Computed values

Crystal & Case & Theory & Remark & Areal density of O(film)–Au(electrode) contacts [per nm²] & Closest O(film)···Au(electrode) contact [Å] & Average contact length d$_{avg}$ from oxygen in the film to gold in the electrode [Å] & Areal density of Ti(film)–Au(electrode) contacts [per nm²] & Closest Ti(film)···Au(electrode) contact [Å] & Average contact length d$_{avg}$ from titanium in the film to gold in the electrode [Å] \\
\hline
a shorted capacitor of tetragonal (P4mm) BaTiO3 (001) between Au(001) electrodes & 16 cation planes thick, ending in TiO2 below and BaO above, fcc Au strained to fit the film, abrupt single-domain model, polarized toward the top interface, at the interface that the polarization points away from & r2SCAN+rVV10 & not checked against measurements & 12.7 & 2.38 & 2.39 & 25.4 & 3.21 & 3.21 \\